crystal & system & method & calculated band gap [eV] & observed \\
\hline
cobalt pentlandite (Co9S8) & under biaxial strain of +1.5% in the (110) plane, other dimensions fixed & GGA-PBEsol & 0.00 & unstrained Co9S8 (Fm-3m): band gap = 0 eV (metallic, no gap) \\